DFT results

r²SCAN+D3(BJ)-ATM+SOC predicts that the (110) surface plane of CuZr2Hf (P4/mmm, #123) (6.7 Å film) has an electronic DOS in a window of about ±0.2 eV centered on the Fermi energy of 1.355 states/eV per atom. AM05 predicts that ScPd14Au (P4/mmm) has an electronic DOS in a window of about ±0.4 eV centered on the Fermi energy of 1.379 states/eV per atom. DFT-HSE06 predicts that bismuth at the germanium position (BiGe) (next to 4 Si) in SnSiGe2 (P-4m2, #115) (1 in 16) has a substitutional energy of 1.3 eV. PET-MAD-S 1.6 (machine-learned potential) gives Sn2SiGe2 (Cm, #8) a ΔE_f of 0.1 eV atom⁻¹. DFT-r2SCAN gives cadmium at the palladium position (CdPd) (next to 4 Cu, 5 Pd and 3 Y) in Cu5Pd5Y2 (Pmmm, #47) (1 in 10) a substitutional energy of 0.9 eV. PET-OMat-S (machine-learned potential) gives Sn8AgAu6 (R-3, #148) a ΔE_f of -0.1 eV atom⁻¹. DFT-PBEsol gives the (110) surface plane of PbAg2Br4 (C2/m, #12) (4.2 Å film) a valence band maximum below the vacuum level of 6.3 eV. PBEsol+SOC predicts that molybdenum at the aluminum position (MoAl) in zincblende aluminum antimonide (1 in 16) has a net magnetic moment of the simulation cell (spin only) of 1 μ_B, a largest local spin magnetic moment μ_spin of 0.828 μ_B and a largest single-atom μ_orb (magnitude) of 0.007 μ_B. r²SCAN-L gives indium at the titanium position (InTi) in TiZrTe4 (P2/m, #10) (1 in 4) an electronic DOS in a window of about ±0.4 eV centered on the Fermi energy of 0.356 states/eV per atom. DFT-HSE06 gives Na2KCsSeTe (P4mm, #99) a calculated band gap E_g of 2.9 eV. DFT-r2SCAN gives Ge substituting for As (next to 4 In) in In3AlP3As (R3m) (1 in 6) a length of lattice vector a of 4.125 Å, a c lattice constant of 81.48 Å, an average distance from the impurity site to the 4 nearest atoms of 2.585 Å and a ΔV/V (per-atom volumes) of 0.017 %. DFT-PBEsol gives a neutral Sr-on-Te antisite in SrTeO4 (C2/c) (24-atom cell) a net magnetic moment of the simulation cell (spin only) of 4 μ_B.